Calculated properties

A freestanding sheet of TaSn₂S₂Se₄ in C2/m (layer count 1) was studied in r²SCAN+D3(BJ), where its density of states within about 0.2 eV of the Fermi level equals 0.167 states/eV per atom.
a LaPdAgSn₂(100) slab in P4/nmm (6.8 Å thick film) was studied in rMS-RPBEl, where its density of states within about 0.2 eV of the Fermi level equals 0.766 states/eV per atom.
Within HSE06, BaAg₂Bi₂ in P2₁/m is found to have a density of states within about 0.2 eV of the Fermi level of 0.319 states/eV per atom.
Within r2SCAN, a NbW₂Mo₄(100) slab in Fmmm (6.3 Å thick film) is found to have a density of states within about 0.2 eV of the Fermi level of 0.936 states/eV per atom.
Within r2SCAN, the (101) surface of Zr5AlPb2 in I4/mcm (9.9 Å film) is found to have a density of states within about 0.2 eV of the Fermi level of 0.989 states/eV per atom.
Within HSE06, an AlB2-type HfB₂(101̄1) slab (14.9 Å thick film) is found to have a density of states within about 0.2 eV of the Fermi level of 0.143 states/eV per atom.
Within rVV10, a sheet of Hf2TaSSe5 in Cm (2 layers) is found to have a density of states within about 0.2 eV of the Fermi level of 0.341 states/eV per atom.
Within r2SCAN, a Mg₄Pd₃Au(112̄0) slab in R3̄m (6.7 Å thick film) is found to have a density of states within about 0.2 eV of the Fermi level of 0.384 states/eV per atom.